Simulation summary

[r2SCAN+rVV10 with HSE06 band edges] 2H-tungsten diselenide (space group P6_3/mmc, No. 194), Al in an interstitial position (Al_{i}) (remark: further charges may be stable): zero phonon line (electron capture at charge +2) = 1.15 eV, relaxation energy (electron capture at charge +2) = 0.02 eV, emission peak if radiative (electron capture at charge +2) = 1.12 eV, emission width at 300 K (electron capture at charge +2) = 0.08 eV